Computed values

Ti5Co8Be3 (space group #221) was studied in r²SCAN, where its formation energy equals -0.31 eV per atom.

Cs3Pb3Bi (space group R3c) was studied in r²SCAN, where its formation energy equals -0.39 eV per atom.

Within GGA-PBE, NaBaSb (space group P-62m) is found to have a formation energy of -0.88 eV per atom.

Within r2SCAN+rVV10, Cs4CuCl5 (space group Amm2) is found to have a formation energy of -1.98 eV per atom.

CdMn2OSe2 (space group I-4m2) was studied in r2SCAN+rVV10, where its formation energy equals -1.12 eV per atom.

Within r²SCAN, Ce3Pd4Si4 (space group #71) is found to have a formation energy of -0.95 eV per atom.

Within r²SCAN, MgIr2 (space group #227) is found to have a formation energy of -0.22 eV per atom.

Y(OH)2I (space group #11) was studied in r2SCAN+rVV10, where its formation energy equals -2.07 eV per atom.

Within r2SCAN+rVV10, silver tantalate (AgTaO3) (space group #63) is found to have a formation energy of -2.19 eV per atom.

Within r2SCAN+D4, (C2H6O)(Cl2) (space group #11) is found to have a formation energy of -0.30 eV per atom.

PdCrCl6 (space group #146) was studied in r2SCAN+U, where its formation energy equals -0.98 eV per atom.

Within r²SCAN, ThNiP (space group P63/mmc) is found to have a formation energy of -1.30 eV per atom.

When CsH (Fm-3m) is measured, the formation enthalpy is -56.5 kJ/mol (298 K). cesium hydride (CsH) (space group #221) was studied in r2SCAN+rVV10, where its formation energy equals -0.30 eV per atom.

Within HSE, LiGaSi2N4 (space group #36) is found to have a formation energy of -1.01 eV per atom.

manganese carbodiimide (MnCN2) (space group #194) was studied in r²SCAN, where its formation energy equals -0.31 eV per atom.

Within r2SCAN+rVV10, BaFe2Ge2 (space group #139) is found to have a formation energy of -0.24 eV per atom.